HSE06+D3 gives an isolated sheet of monoclinic AsSe2 (C2, No. 5) (2 layers) a cleaving energy of 0.22 J/m^2.

DFT (PBEsol) gives rhombohedral Co3Cu (R-3m, No. 166) a bulk modulus B of 218 GPa.

DFT (PBEsol) gives the (110) face of tetragonal TiVZn4 (P4/mmm, No. 123) (7.7 Å film) a net spin moment of 0.14 μB per atom.

DFT-LDA predicts that L10 MnNi (P4/mmm) has a DOS within ~0.4 eV of EF of 0.987 states/eV per atom, a spin polarization near the Fermi level of -24.03 %, a largest local magnetic moment (spin contribution) of 3.213 μ_B, a magneto-crystalline anisotropy energy per atom (positive values indicate an easy axis) of -0.003 meV per atom, a volumetric magnetocrystalline anisotropy Kmc (positive for easy axis, negative for easy plane) of -0.045 MJ/m³ and an atomic orbital magnetic moment (most magnetic element) of 0.028 μ_B.

AM05 gives rhombohedral Al2B5N7 (R3m, No. 160) a direction-averaged optical dielectric constant of 4.833 and a n∞ (orientational average) of 2.199.

DFT (PBEsol) gives the (010) face of orthorhombic ErSeO3Cl (Pnma, No. 62) (6.9 Å film) a surface energy per unit area of 0.36 J/m^2.

DFT (PBEsol) predicts that Br_{S} in trigonal TaSnS2Se2 (P-3m1, No. 164) (1 in 8) has a DOS within ~0.4 eV of EF of 0.407 states/eV per atom.

DFT (PBEsol) predicts that the (001) face of K2NiF4-type C2S (I4/mmm, No. 139) (5.8 Å film) has a computed lowest direct band-gap energy E_dir of 3.292 eV.

HSE12s gives a neutral Al vacancy (site 2 of 4) in Ca3LaAl8 (R3m) (48-atom cell) a DOS within ~0.4 eV of EF of 0.438 states/eV per atom.

MACE-MPA-0 (machine-learned potential) gives CuPd6AuSn4 (P-3m1) a V/N of 17.3 A^3/atom.

r²SCAN+rVV10 predicts that the (10-10) face of hexagonal Ni5Al (P-62m, No. 189) (14.9 Å film) has a net spin moment of 0.38 μB per atom.

optB88-vdW gives neutral S_{Se} (site 2 of 7) in trigonal Ti2Pt2SSe7 (P3m1, No. 156) (36-atom cell, from the pure elements) (remark: doubtful: it includes the strain energy of another functional's geometry) an E_f of -0.51 eV.

r2SCAN meta-GGA predicts that the (11-20) face of rhombohedral TlO3Cl (R3m, No. 160) (11.9 Å film) has an ionization potential of 7.07 eV.

HSE06 hybrid DFT predicts that the (110) surface of Mg2Si3O8 (C2/m) (14.2 Å film) has a computed lowest direct band-gap energy E_dir of 6.287 eV.

DFT (PBEsol) gives vanadium incorporated on the Ta sublattice in CrB-type tantalum monoboride (1 in 14) a substitution energy of 0.26 eV.

SevenNet-l3i5 (machine-learned potential) predicts that the (11-20) face of rhombohedral BaZn2Al (R-3m, No. 166) (6.6 Å film) has a surface energy per unit area of 0.51 J/m^2.

DFT (PBEsol) gives the (11-20) face of rhombohedral Cd3ZnS3Te (R3m, No. 160) (4.1 Å film) an EA of 4.60 eV.

HSE06 hybrid DFT gives a neutral Ta vacancy (11-fold site) in Ta6Ga5 (P63/mmc) (44-atom cell) a DOS within ~0.4 eV of EF of 0.350 states/eV per atom.

MACE-MPA-0 (machine-learned potential) gives monoclinic Sr5AgO6 (C2/m, No. 12) a lowest zone-centre optic mode frequency (negative when imaginary) of 57.43 cm^-1.

optB88-vdW predicts that neutral V_{Ag} (site 4 of 5) in tetragonal Mg3Ag12Al (P4/mmm, No. 123) (32-atom cell, from the pure elements) (remark: doubtful: it includes the strain energy of another functional's geometry) has an E_f of 0.86 eV.

r2SCAN meta-GGA gives N_{C} in hexagonal Zr3C2S (P63/mmc, No. 194) (1 in 16) a substitution energy of -1.31 eV.

PBEsol+DMFT gives rhombohedral Ta5Nb2C7 (R-3m, No. 166) a highest long-lived on-site d-electron moment in the paramagnetic (PM) phase of 0.044 μ_B and a largest equal-time local magnetic moment of any d shell of 1.656 μ_B.

PBEsol+SOC gives the (100) surface of DyCu2Si2 (I4/mmm) (3.9 Å film) a DOS within ~0.2 eV of EF of 1.847 states/eV per atom, a largest local magnetic moment (spin contribution) of 4.462 μ_B and a maximum absolute m_orb over all atomic sites of 3.360 μ_B.

DFT (PBEsol) gives Co_{Ti} in Ti2AlC MAX phase (P63/mmc, No. 194) (1 in 16) a DOS within ~0.4 eV of EF of 0.508 states/eV per atom.

vdW-DF3-opt1 gives neutral Te_{Se} (site 2 of 2) in tetragonal Cd4Se3Te (P-4m2, No. 115) (32-atom cell, from the pure elements) (remark: doubtful: it includes the strain energy of another functional's geometry) an E_f of 0.39 eV.

DFT-LDA gives P_{B} in monoclinic Mg2B (C2/m, No. 12) (1 in 18) a DOS within ~0.4 eV of EF of 0.273 states/eV per atom.

r2SCAN meta-GGA gives monoclinic In2Ga2PAs3 (Pm, No. 6) a lattice parameter a of 5.826 angstrom, a b-axis lattice constant of 4.108 angstrom and a lattice parameter c of 8.279 angstrom.

HSE06 hybrid DFT gives Li_{Au} (9-fold site) in tetragonal BaAu3Si (I4mm, No. 107) (1 in 15) a substitution energy of -0.11 eV.

HISS gives Y3Pt2Au3 (P31m) a DOS within ~0.4 eV of EF of 0.449 states/eV per atom.

r2SCAN meta-GGA gives tetragonal Ce2Pd4PtGa3 (P-4m2, No. 115) (remark: doubtful: the cells may be in different spin or electronic states, so their differences needn't come from the stated change) a DOS within ~0.4 eV of EF of 1.067 states/eV per atom, a spin polarization near the Fermi level of 54.59 % and a largest local magnetic moment (spin contribution) of 0.766 μ_B.

MACE-MPA-0 (machine-learned potential) gives Mn_{Ni} in monoclinic Ti3NiGe2Si2 (Pm, No. 6) (1 in 4) a substitution energy of 0.22 eV.

HSE06 hybrid DFT predicts that orthorhombic HfTiVSi2Ge (Pmmn, No. 59) has a computed band gap of 0.00 eV.